Calculated properties

With r²SCAN, we obtain for SrRhIrSi2 (I-4m2, no. 119) an elastic shear modulus of 82.0 GPa, a Young's modulus of 194 GPa, a Poisson's ratio σ of 0.19, a ρ of 8.14 g cm⁻³, a B of 89.7 GPa and an elastic anisotropy (universal index) of 1.0.